First-principles data

rhombohedral In5P3As2 (R3m) by PBE → lowest optical phonon at the zone centre (negative if imaginary) 33.00 cm⁻¹
monoclinic VB3Si (P2_1/c) by PBE → volume 9.3 Å³/atom